DFT results

BiCoSe in #31
functional: r2SCAN
N(E_F) including spin-orbit coupling: 0.18 per eV per atom

Ba6AgBi2I3 in #12
functional: r2SCAN+rVV10
N(E_F) including spin-orbit coupling: 0.35 per eV per atom

Ba2AlIrO6 in #225
functional: r2SCAN
N(E_F) including spin-orbit coupling: 0.22 per eV per atom

MnIrCl6 in #5
functional: r2SCAN+U+rVV10
N(E_F) including spin-orbit coupling: 0.19 per eV per atom